Calculated properties

Bi4Sb4S6TeSe5 [Pm]
functional: PET-OMat-S+D3(BJ) (machine-learned potential)
V/N: 26.5 Å³/atom

HfZrO4 [Pban]
functional: DFT-PBE
V/N: 11.4 Å³/atom